crystal & space group & case & method & remark & result \\
\hline
Ru$_2$Al$_3$ & No. 139 & random substitution of ruthenium by aluminum, c = 12.0/100 per lattice site, or 30% relative to Ru sites only & r2SCAN on PBEsol geometries & - & density of states at the Fermi level 0.23 states/(eV atom) \\
RhAl & No. 221 & random substitution of rhodium by ruthenium, c = 2.8/100 per lattice site, or 6% relative to Rh sites only & PBEsol & - & density of states at the Fermi level 0.20 states/(eV atom) \\
TiN & Fm-3m & randomly placed O atoms on N sites, 5.8 per 100 lattice sites, or 12% of the N sites & PBEsol & - & density of states at the Fermi level 0.40 states/(eV atom) \\
WC & No. 187 & random substitution of carbon by boron, c = 11.8/100 per lattice site, or 24% relative to C sites only & LDA on PBEsol geometries & - & density of states at the Fermi level 0.29 states/(eV atom) \\
IrSi & No. 62 & randomly distributed O interstitials, c = 3.0/100 per lattice site & LDA on PBEsol geometries & - & density of states at the Fermi level 0.32 states/(eV atom) \\
CuAl2 & I4/mcm & free-standing 0.95 nm diameter [110] nanowire, 42 atoms per repeat, as Al28Cu14 & PBEsol on rescaled r2SCAN geometries & - & density of states at the Fermi level 0.351 states/(eV atom) \\
NiAl & No. 221 & randomly distributed O interstitials, c = 2.8/100 per lattice site & PBEsol & not fully relaxed & density of states at the Fermi level 0.39 states/(eV atom) \\
Al & No. 225 & freestanding 0.69-nm-thick (111)-oriented thin film, 3 atomic layers thick, top surface covered by an ordered hydrogen overlayer at 7.3 atoms nm⁻² & RPBE on rescaled r2SCAN geometries & - & Fermi-level DOS normalized per conductor atom 0.483 states/(eV atom) \\
WSi$_2$ & No. 139 & random substitution of silicon by carbon, c = 12.2/100 per lattice site, or 18% relative to Si sites only & LDA on PBEsol geometries & the lattice partly rebuilt itself on relaxing; a cell changed shape, which a film might not allow; some light atoms bonded to each other & density of states at the Fermi level 0.31 states/(eV atom) \\
TaN & Fm-3m & randomly placed C atoms on N sites, 12.0 per 100 lattice sites, or 24% of the N sites & PBEsol & the perfect host distorts too & density of states at the Fermi level 0.32 states/(eV atom) \\
HfN & No. 225 & random substitution of hafnium by silicon, c = 5.8/100 per lattice site, or 12% relative to Hf sites only & PBEsol & - & density of states at the Fermi level 0.30 states/(eV atom) \\
IrAl & No. 221 & unsupported Ø 1.56 nm nanowire with [111] axial orientation, made, modeled as a periodic Al$_{37}$Ir$_{37}$ cell of 74 atoms & PBEsol + non-self-consistent spin-orbit coupling on rescaled r2SCAN geometries & - & density of states at the Fermi level 0.513 states/(eV atom) \\
CoSi & No. 198 & randomly distributed Co vacancies, c = 6.2/100 per lattice site, or 12% relative to Co sites only & r2SCAN on PBEsol geometries & - & density of states at the Fermi level 0.26 states/(eV atom) \\
RuAl & No. 221 & freestanding 1.12-nm-thick (111)-oriented thin film, atomic layers: 13, termination: Al on both faces & PBEsol on rescaled r2SCAN geometries & - & density of states at the Fermi level 1.09 states/(eV atom) \\
NiSi & No. 62 & randomly distributed N interstitials, c = 12.0/100 per lattice site & LDA on PBEsol geometries & a cell changed shape, which a film might not allow & density of states at the Fermi level 0.34 states/(eV atom) \\
Ta & No. 229 & unsupported Ø 0.49 nm nanowire with [111] axial orientation, made, 3 atoms per unit cell & PBEsol + non-self-consistent spin-orbit coupling on rescaled r2SCAN geometries & functionals differ widely on its moments; run without spin, though it may be magnetic & density of states at the Fermi level 1.33 states/(eV atom) \\